Simulation summary

At the DFT-LDA level, C substituting for N (next to 3 In and 3 Sc) in Sc3InN4 (R-3m) (25% C) (remark: doubtful) shows a net spin moment of the cell of 0.173 μB and a largest spin moment on one atom of 0.071 μB. According to HSE, rhombohedral ScAl2GaO6 (#146) has a calculated band gap of 6.5 eV. According to r²SCAN, orthorhombic Hf4NbC3N2 (#44) has a density of states within about 0.4 eV of the Fermi level of 0.247 states/eV per atom. At the r²SCAN level, a neutral Pd vacancy in rhombohedral FePdSi4 (#166) (24-atom simulation cell, with respect to the elemental phases) shows a defect formation energy of 2.9 eV.